{"compound": "m-hafnium oxide", "system": "Li(i)-N(O), charge +1, spin 1/2, on the O site with 3 Hf at a mean 2.08 Å, about C1 symmetry, nucleus: O with 3 Hf at 2.07 to 2.15 Å and 1 Li at 2.27 Å, 2.67 Å from the atom with the most spin", "method": "HSE06 hybrid DFT", "remark": "this charge is never the stable one", "isotropic ¹⁷O hyperfine constant A_iso [MHz]": -14.4, "¹⁷O dipolar hyperfine coupling T (A∥ = a_iso + 2T) [MHz]": -6.49, "quadrupolar coupling constant χ of oxygen-17 [MHz]": -1.24, "EFG asymmetry (Vxx − Vyy)/Vzz": 0.30, "integrated spin magnetization in the atom's Voronoi volume [electrons]": 0.038, "PAW-sphere s spin population of the atom [electrons]": 0.002}
{"compound": "monoclinic zirconia", "space_group": "P21/c", "system": "Os(Zr) center, charge +2, spin 1, about C1 symmetry, nucleus: O with 1 Os at 1.98 Å and 2 Zr at 2.13 Å, 1.98 Å from the atom with the most spin", "method": "HSE06 hybrid DFT", "isotropic ¹⁷O hyperfine constant A_iso [MHz]": -4.35, "¹⁷O dipolar hyperfine coupling T (A∥ = a_iso + 2T) [MHz]": -3.85, "quadrupolar coupling constant χ of oxygen-17 [MHz]": -5.73, "EFG asymmetry (Vxx − Vyy)/Vzz": 0.30, "integrated spin magnetization in the atom's Voronoi volume [electrons]": 0.052, "PAW-sphere s spin population of the atom [electrons]": 0.001}
{"compound": "α-Al2O3", "space_group": "R-3c", "system": "Hf on Al's site next to Hf on Al's site, charge 0, spin 1, about Ci symmetry, nucleus: O with 3 Al at 1.84 to 2.11 Å and 1 Hf at 2.11 Å, 2.11 Å from the atom with the most spin, mean of 2 alike", "method": "PBEsol on HSE06 geometries", "remark": "the ground state is unsure", "isotropic ¹⁷O hyperfine constant A_iso [MHz]": -0.97, "¹⁷O dipolar hyperfine coupling T (A∥ = a_iso + 2T) [MHz]": -2.16, "quadrupolar coupling constant χ of oxygen-17 [MHz]": 2.53, "integrated spin magnetization in the atom's Voronoi volume [electrons]": 0.054}